Computed values

[r²SCAN+rVV10//rev-vdW-DF2] sublimation Cu3(C5BrF6N2)3(s) → Cu3(C5BrF6N2)3(g) (C5BrF6N2 has SMILES FC(F)(F)c1n[n-]c(C(F)(F)F)c1Br), crystalline molecular solid, P21/c, 8 formula units per primitive unit cell, crystallographic disorder removed in the model (remark: the same calculation in rev-vdW-DF2 missed its lab check on differences between like compounds): static-lattice sublimation energy = 218.5 kJ mol⁻¹, sublimation enthalpy at 298 K from the static energy with a −2RT correction = 213.6 kJ mol⁻¹
[PBE0-D4//rev-vdW-DF2] solid Sn(C12H20P)2 (C12H20P has SMILES CC(C)(C)c1ccc(C(C)(C)C)[p-]1), crystalline molecular solid, P21/c, 8 formula units per primitive unit cell, crystallographic disorder removed in the model (remark: the same calculation in rev-vdW-DF2 missed its lab check on differences between like compounds): static-lattice sublimation energy = 118.3 kJ mol⁻¹, sublimation enthalpy at 298 K from the static energy with a −2RT correction = 113.3 kJ mol⁻¹, D4 London dispersion contribution to the sublimation energy (no vibrations) = 143.5 kJ mol⁻¹
[PBE0-D4//rev-vdW-DF2] solid Mn(C4H11NO)(acac)2 (C4H11NO has SMILES CN(C)CCO), molecular crystal, space group P-1, 2 formula units per primitive cell (remark: the same calculation in rev-vdW-DF2 missed its lab check on differences between like compounds): static-lattice sublimation energy = 142.5 kJ mol⁻¹, ΔH_sub(298 K) = 138.8 kJ mol⁻¹, D4 London dispersion contribution to the sublimation energy (no vibrations) = 120.1 kJ mol⁻¹
[rev-vdW-DF2] solid Mn(hfac)2(C3H6O)2 (C3H6O has SMILES CC(C)=O), molecular crystal, space group Cc, an ordered model of a disordered crystal (remark: this method missed its lab check on differences between like compounds; this functional's sublimation energies depend on the pseudopotentials): static-lattice sublimation energy = 154.1 kJ mol⁻¹, ΔH_sub(298 K) = 148.2 kJ mol⁻¹, crystal dissociation energy into unrelaxed monomers = 164.4 kJ mol⁻¹, single-molecule energy change on optimisation in vacuo from the solid-state geometry = -10.3 kJ mol⁻¹
[PBE0-D4//rev-vdW-DF2] solid Sc(C12H22NO2)3 (C12H22NO2 has SMILES CCC(C=C([O-])C(C)(C)C)=NCCOC), molecular crystal, SG P21/c, 4 f.u./primitive cell, hypothetical packing modeled on the Er analog (remark: the same calculation in rev-vdW-DF2 missed its lab check on differences between like compounds): static-lattice sublimation energy = 148.8 kJ mol⁻¹, sublimation enthalpy at 298 K from the static energy with a −2RT correction = 143.8 kJ mol⁻¹, D4 London dispersion contribution to the sublimation energy (no vibrations) = 192.1 kJ mol⁻¹
[r²SCAN+rVV10//rev-vdW-DF2] solid Fe(C11H19Si)2 (C11H19Si has SMILES CC(C)(C)[Si](C)(C)[c-]1cccc1), molecular crystal, space group Pbcn, 4 formula units per primitive cell (remark: the same calculation in rev-vdW-DF2 missed its lab check on differences between like compounds): static-lattice sublimation energy = 143.2 kJ mol⁻¹, sublimation enthalpy at 298 K from the static energy with a −2RT correction = 138.3 kJ mol⁻¹
[PBE0-D4//rev-vdW-DF2] the sublimation Al2(C17H32N3)2(OMe)2(Me)2(s) → Al2(C17H32N3)2(OMe)2(Me)2(g) (C17H32N3 has SMILES CCN(CC)C(=NC1CCCCC1)[N-]C1CCCCC1), molecular crystal, space group C2/c, 2 formula units per primitive cell (remark: the same calculation in rev-vdW-DF2 missed its lab check on differences between like compounds): static-lattice sublimation energy = 169.3 kJ mol⁻¹, ΔH_sub(298 K) = 169.2 kJ mol⁻¹, D4 London dispersion contribution to the sublimation energy (no vibrations) = 207.2 kJ mol⁻¹
[r²SCAN+rVV10//rev-vdW-DF2] sublimation Mg2(hmds)2(C4H9)2(s) → Mg2(hmds)2(C4H9)2(g) (C4H9 has SMILES [CH2-]CCC), molecular solid, C2/c, 2 f.u. per primitive cell (remark: the same calculation in rev-vdW-DF2 missed its lab check on differences between like compounds): static-lattice sublimation energy = 151.5 kJ mol⁻¹, sublimation enthalpy at 298 K from the static energy with a −2RT correction = 146.5 kJ mol⁻¹
[r²SCAN+rVV10//rev-vdW-DF2] Mn(C11H12N)(CO)3(s), molecular solid, P-1, 2 f.u. per primitive cell (remark: the same calculation in rev-vdW-DF2 missed its lab check on differences between like compounds): static-lattice sublimation energy = 123.3 kJ mol⁻¹, ΔH_sub(298 K) = 118.2 kJ mol⁻¹
[r²SCAN-D4//rev-vdW-DF2] solid Zr(C12H28N2Si2)2 (C12H28N2Si2 has SMILES C[Si](C)(C)[N-]C1CCCCC1[N-][Si](C)(C)C), crystalline molecular solid of P31 symmetry, 3 formula units per primitive unit cell (remark: the same calculation in rev-vdW-DF2 missed its lab check on differences between like compounds): static-lattice sublimation energy = 125.8 kJ mol⁻¹, sublimation enthalpy at 298 K from the static energy with a −2RT correction = 120.8 kJ mol⁻¹, D4 London dispersion contribution to the sublimation energy (no vibrations) = 99.1 kJ mol⁻¹
[rev-vdW-DF2] sublimation 1/2 In2(CH2SiMe3)4(dmae)2(s) → InC12H32NOSi2(g) (CH2SiMe3 has SMILES C[Si](C)(C)[CH2-]), molecular solid, C2/c, 2 f.u. per primitive cell (remark: this method missed its lab check on differences between like compounds; this functional's sublimation energies depend on the pseudopotentials): static-lattice sublimation energy = 153.8 kJ mol⁻¹, sublimation enthalpy at 298 K from the static energy with a −2RT correction = 148.8 kJ mol⁻¹
[rev-vdW-DF2] the sublimation Ti2(C8H13O3)2(OiPr)6(s) → Ti2(C8H13O3)2(OiPr)6(g) (C8H13O3 has SMILES CC([O-])=CC(=O)OC(C)(C)C), molecular crystal, space group P-1, 2 formula units per primitive cell, hypothetical packing copied from the Zr analogue (remark: this method missed its lab check on differences between like compounds; this functional's sublimation energies depend on the pseudopotentials): static-lattice sublimation energy = 166.2 kJ mol⁻¹, sublimation enthalpy at 298 K from the static energy with a −2RT correction = 161.2 kJ mol⁻¹, crystal dissociation energy into unrelaxed monomers = 188.3 kJ mol⁻¹, single-molecule energy change on optimisation in vacuo from the solid-state geometry = -22.1 kJ mol⁻¹
[rev-vdW-DF2] solid Ti(C13H21)2H (C13H21 has SMILES Cc1c(C)c(C)[c-](C(C)(C)C)c1C), crystalline molecular solid, P-1, 4 formula units per primitive unit cell, crystallographic disorder removed in the model (remark: this method missed its lab check on differences between like compounds; this functional's sublimation energies depend on the pseudopotentials): static-lattice sublimation energy = 140.8 kJ mol⁻¹, sublimation enthalpy at 298 K from the static energy with a −2RT correction = 135.8 kJ mol⁻¹, crystal dissociation energy into unrelaxed monomers = 145.8 kJ mol⁻¹, single-molecule energy change on optimisation in vacuo from the solid-state geometry = -5.0 kJ mol⁻¹
[r²SCAN-D4//rev-vdW-DF2] sublimation 2 Zn(C4H7)2(s) → Zn2C16H28(g) (C4H7 has SMILES [CH-]=C(C)C), chain structure, space group P21, 16 formula units per primitive cell (remark: the same calculation in rev-vdW-DF2 missed its lab check on differences between like compounds): static-lattice sublimation energy = 156.5 kJ mol⁻¹, sublimation enthalpy at 298 K from the static energy with a −2RT correction = 151.5 kJ mol⁻¹
[r²SCAN+rVV10//rev-vdW-DF2] solid FeNi2(acac)3(hfac)4, molecular crystal, space group P21, 2 formula units per primitive cell, an ordered model of a disordered crystal (remark: the same calculation in rev-vdW-DF2 missed its lab check on differences between like compounds): static-lattice sublimation energy = 226.1 kJ mol⁻¹, sublimation enthalpy at 298 K from the static energy with a −2RT correction = 221.2 kJ mol⁻¹
[rev-vdW-DF2] sublimation Ag4(C10H17N2)4(s) → Ag4(C10H17N2)4(g) (C10H17N2 has SMILES CC1(C)CC2CC(C)(C)[N-]C2=N1), molecular crystal, space group Fddd, 2 formula units per primitive cell, an ordered model of a disordered crystal (remark: this method missed its lab check on differences between like compounds; this functional's sublimation energies depend on the pseudopotentials): static-lattice sublimation energy = 221.3 kJ mol⁻¹, ΔH_sub(298 K) = 217.0 kJ mol⁻¹, crystal dissociation energy into unrelaxed monomers = 235.2 kJ mol⁻¹, single-molecule energy change on optimisation in vacuo from the solid-state geometry = -13.9 kJ mol⁻¹
[rev-vdW-DF2] solid Fe(C6H6NO2)3 (C6H6NO2 has SMILES CC(=O)C(C#N)=C(C)[O-]), molecular solid, P21/c, 8 f.u. per primitive cell (remark: this method missed its lab check on differences between like compounds; this functional's sublimation energies depend on the pseudopotentials): static-lattice sublimation energy = 180.8 kJ mol⁻¹, sublimation enthalpy at 298 K from the static energy with a −2RT correction = 175.9 kJ mol⁻¹, crystal dissociation energy into unrelaxed monomers = 191.8 kJ mol⁻¹, single-molecule energy change on optimisation in vacuo from the solid-state geometry = -11.0 kJ mol⁻¹
[r²SCAN+rVV10//rev-vdW-DF2] solid Dy(C12H26N5)(C5H5)2 (C12H26N5 has SMILES CC(C)N=C(N=C(N(C)C)N(C)C)[N-]C(C)C), molecular crystal, space group P-1, 2 formula units per primitive cell (remark: the same calculation in rev-vdW-DF2 missed its lab check on differences between like compounds): static-lattice sublimation energy = 155.4 kJ mol⁻¹, sublimation enthalpy at 298 K from the static energy with a −2RT correction = 150.4 kJ mol⁻¹
[rev-vdW-DF2] sublimation Ti2(C8H14NO2)2(OiPr)6(s) → Ti2(C8H14NO2)2(OiPr)6(g) (C8H14NO2 has SMILES COCCN=C(C)C=C(C)[O-]), molecular solid, space group P-1, 1 formula unit in the primitive cell, assumed isostructural with the zirconium analog (remark: this method missed its lab check on differences between like compounds; this functional's sublimation energies depend on the pseudopotentials): static-lattice sublimation energy = 190.7 kJ mol⁻¹, ΔH_sub(298 K) = 188.6 kJ mol⁻¹, crystal dissociation energy into unrelaxed monomers = 215.0 kJ mol⁻¹, single-molecule energy change on optimisation in vacuo from the solid-state geometry = -24.3 kJ mol⁻¹
[PBE0-D4//rev-vdW-DF2] the sublimation 1/4 Zn4(C5H9O)4(Et)4(s) → ZnC7H14O(g) (C5H9O has SMILES [O-]CC1CCC1), molecular crystal, space group I41/a, 2 formula units per primitive cell (remark: the same calculation in rev-vdW-DF2 missed its lab check on differences between like compounds): static-lattice sublimation energy = 162.5 kJ mol⁻¹, ΔH_sub(298 K) = 157.9 kJ mol⁻¹
[r²SCAN-D4//rev-vdW-DF2] sublimation 1/2 Ga2(C5H10N)2(Me)4(s) → GaC7H16N(g) (C5H10N has SMILES [NH-]C1CCCC1), molecular crystal, space group P21, hypothetical packing copied from the Al analogue (remark: the same calculation in rev-vdW-DF2 missed its lab check on differences between like compounds): static-lattice sublimation energy = 159.1 kJ mol⁻¹, ΔH_sub(298 K) = 152.8 kJ mol⁻¹
[r²SCAN-D4//rev-vdW-DF2] sublimation 1/2 Al2(C12H26N2O2)2(Me)2(s) → AlC13H29N2O2(g) (C12H26N2O2 has SMILES CN(C)CCN(CC(C)(C)[O-])CC(C)(C)[O-]), molecular solid, P21/c, 2 f.u. per primitive cell (remark: the same calculation in rev-vdW-DF2 missed its lab check on differences between like compounds): static-lattice sublimation energy = 151.3 kJ mol⁻¹, sublimation enthalpy at 298 K from the static energy with a −2RT correction = 146.3 kJ mol⁻¹
[PBE0-D4//rev-vdW-DF2] sublimation Ga2(CH2SiMe3)4(OiPr)2(s) → Ga2(CH2SiMe3)4(OiPr)2(g) (CH2SiMe3 has SMILES C[Si](C)(C)[CH2-]), molecular crystal, SG P-1, 2 f.u./primitive cell, hypothetical packing modeled on the In analog (remark: the same calculation in rev-vdW-DF2 missed its lab check on differences between like compounds): static-lattice sublimation energy = 141.0 kJ mol⁻¹, sublimation enthalpy at 298 K from the static energy with a −2RT correction = 136.0 kJ mol⁻¹, D4 London dispersion contribution to the sublimation energy (no vibrations) = 167.0 kJ mol⁻¹
[PBE0-D4//rev-vdW-DF2] solid Mn(C17H23)2 (C17H23 has SMILES CC(C)(C)c1c[c-](C(C)(C)C)c2ccccc12), molecular solid, P21/c, 4 f.u. per primitive cell (remark: the same calculation in rev-vdW-DF2 missed its lab check on differences between like compounds): static-lattice sublimation energy = 134.5 kJ mol⁻¹, sublimation enthalpy at 298 K from the static energy with a −2RT correction = 129.5 kJ mol⁻¹, D4 London dispersion contribution to the sublimation energy (no vibrations) = 164.1 kJ mol⁻¹
[PBE0-D4//rev-vdW-DF2] solid Dy(C9H19O4Si2)3(py) (C9H19O4Si2 has SMILES C[Si](C)(C)OC(=O)C=C([O-])O[Si](C)(C)C), molecular solid, C2/c, 4 f.u. per primitive cell (remark: the same calculation in rev-vdW-DF2 missed its lab check on differences between like compounds; the crystal wasn't fully relaxed): static-lattice sublimation energy = 192.9 kJ mol⁻¹, sublimation enthalpy at 298 K from the static energy with a −2RT correction = 187.9 kJ mol⁻¹, D4 London dispersion contribution to the sublimation energy (no vibrations) = 212.7 kJ mol⁻¹
[PBE0-D4//rev-vdW-DF2] the sublimation 2 BeCl2(s) → Be2Cl4(g), framework structure, space group I41/acd, 16 formula units per primitive cell (remark: the same calculation in rev-vdW-DF2 missed its lab check on differences between like compounds): static-lattice sublimation energy = 171.0 kJ mol⁻¹, ΔH_sub(298 K) = 167.1 kJ mol⁻¹
[r²SCAN+rVV10//rev-vdW-DF2] sublimation 1/2 Ti2(C11H17)2F6(s) → TiC11F3H17(g) (C11H17 has SMILES CCc1c(C)c(C)[c-](C)c1C), molecular solid, P21/c, 8 f.u. per primitive cell (remark: the same calculation in rev-vdW-DF2 missed its lab check on differences between like compounds): static-lattice sublimation energy = 125.1 kJ mol⁻¹, sublimation enthalpy at 298 K from the static energy with a −2RT correction = 120.1 kJ mol⁻¹
[r²SCAN+rVV10//rev-vdW-DF2] the sublimation 2 CdBr2(s) → Cd2Br4(g), layered structure, space group P63mc, 2 formula units per primitive cell (remark: the same calculation in rev-vdW-DF2 missed its lab check on differences between like compounds): static-lattice sublimation energy = 264.0 kJ mol⁻¹, ΔH_sub(298 K) = 259.3 kJ mol⁻¹
[rev-vdW-DF2] solid Fe(C13H19)2 (C13H19 has SMILES C=C(C)[CH-]C1=CCC2CC1C2(C)C), crystalline molecular solid of P21 symmetry, 2 formula units per primitive unit cell (remark: this method missed its lab check on differences between like compounds; this functional's sublimation energies depend on the pseudopotentials): static-lattice sublimation energy = 131.7 kJ mol⁻¹, sublimation enthalpy at 298 K from the static energy with a −2RT correction = 126.8 kJ mol⁻¹, crystal dissociation energy into unrelaxed monomers = 135.9 kJ mol⁻¹, single-molecule energy change on optimisation in vacuo from the solid-state geometry = -4.2 kJ mol⁻¹
[rev-vdW-DF2] solid Ce(C13H32N3Si2)2(C6H16NSi) (C13H32N3Si2 has SMILES CC(C)N=C([N-]C(C)C)N([Si](C)(C)C)[Si](C)(C)C, C6H16NSi has SMILES CC(C)[N-][Si](C)(C)C), molecular solid, P21/c, 4 f.u. per primitive cell (remark: this method missed its lab check on differences between like compounds; this functional's sublimation energies depend on the pseudopotentials): static-lattice sublimation energy = 180.1 kJ mol⁻¹, sublimation enthalpy at 298 K from the static energy with a −2RT correction = 175.1 kJ mol⁻¹, crystal dissociation energy into unrelaxed monomers = 191.7 kJ mol⁻¹, single-molecule energy change on optimisation in vacuo from the solid-state geometry = -11.6 kJ mol⁻¹
[r²SCAN-D4//rev-vdW-DF2] the sublimation 1/2 Zn2(C9H18NO)2(Et)2(s) → ZnC11H23NO(g) (C9H18NO has SMILES CC1(C)CCCC(C)(C)N1[O-]), molecular crystal, space group P-1, 1 formula unit per primitive cell, an ordered model of a disordered crystal (remark: the same calculation in rev-vdW-DF2 missed its lab check on differences between like compounds): static-lattice sublimation energy = 124.3 kJ mol⁻¹, ΔH_sub(298 K) = 120.9 kJ mol⁻¹
[r²SCAN+rVV10//rev-vdW-DF2] solid Nb(C11H19N2)3Cl2 (C11H19N2 has SMILES CC(C)(C)c1cc(C(C)(C)C)[n-]n1), molecular crystal, space group P21/c, 4 formula units per primitive cell (remark: the same calculation in rev-vdW-DF2 missed its lab check on differences between like compounds): static-lattice sublimation energy = 179.0 kJ mol⁻¹, sublimation enthalpy at 298 K from the static energy with a −2RT correction = 174.1 kJ mol⁻¹